First-principles data

crystal & case & theory & remark & result \\
\hline
gas-phase dissociation InMe2(CF3) → InMe(CF3) + CH3 & - & r2SCAN-D4//ωB97X-D3(BJ) & not checked against measurements & bond dissociation energy at 0 K 2.42 eV \\
unsupported w-AlN(0001) film (P6_3mc, 2 cation layers) & 2×2 cell, with 1 × (N³⁻ added on the positive face and N³⁻ taken off on the negative face) per 33 Å² cell, faces named by its polarization as cut & r2SCAN+rVV10 & not checked against measurements; the film left that phase as it relaxed, and what it became depends on the search; the phase may yet survive in DFT & effective coordination number in cation layer 1 (counted from the polarization's positive face) 3.7; effective coordination number in cation layer 2 (counted from the polarization's positive face) 3.2 \\
elemental silicon-I & substitutional Cu atom (CuSi), total magnetic moment 1 μB for q = 0 and 0 μB for q = -1 & HSE & the spin is unsure; a lower electronic state was found; such energies were too low in their lab check & vertical emission energy if radiative (electron capture at charge 0) 0.44 eV; vertical photoionization energy (electron release from charge -1) 0.82 eV; vertical emission energy if radiative (hole capture at charge -1) 0.32 eV; vertical photoionization energy (hole release from charge 0) 0.70 eV \\
H$_{2}$ adsorbed on Ru(0001) with a precoverage of 5.9 C$_{2}$H$_{5}$ nm⁻² & slab cell with a surface area of 1.02 nm² & optB88-vdW//rev-vdW-DF2 & the same calculation in rev-vdW-DF2 missed its lab check on clean surfaces; a stray imaginary mode, so a lower structure may lie near; an adsorbed state may be short-lived; it may split as it lands; it binds differently on the clean surface & change in adsorption energy from the clean surface (positive if weaker) 0.34 eV \\
reaction H2O* + O* → 2 OH* on Al-terminated RuAl(100) precovered with 20.5 O per nm² & slab cell with a surface area of 1.07 nm² & r2SCAN+rVV10//rev-vdW-DF2 & not checked against measurements; the surface itself rearranges; an adsorbed state may be short-lived; the layer rearranges into a higher form than its reference, and a lower one may exist; the layer has a lower arrangement that the search missed; may include a further rebuilding of the surface & reaction energy (each species adsorbed separately) -2.98 eV \\
Sn–Tl pair (neutral atoms, isolated) & lowest-energy electronic solution found, classical scattering integral over the repulsive part of the pair potential, energy as E$_{CM}$ & scalar-relativistic MP2 & not checked against measurements & momentum-transfer cross section (at 100 eV) 5.85 Å²; momentum-transfer cross section (at 300 eV) 3.91 Å² \\
the gas-phase dissociation Zr(MeCp)Me(OMe) → Zr(MeCp)Me + OCH3 & - & r2SCAN-D4//ωB97X-D3(BJ) & not checked against measurements & bond dissociation energy at 0 K 4.90 eV \\
rearranged configuration of a-InGaZnO$_{4}$ with surface OH after HF adsorption at 3.4 molecules/nm² & reaction HF(g) → HF(surface, split or whole), 1.16 nm² slab cell & rev-vdW-DF2//r2SCAN+rVV10 & not checked against measurements; a rebuilt layer, which a real surface needn't reach; one patch of a glass that a learned potential made & mean reaction energy (from zero up to this coverage) -1.25 eV; mean reaction energy (from 1.7 per nm² up to this coverage) -1.12 eV \\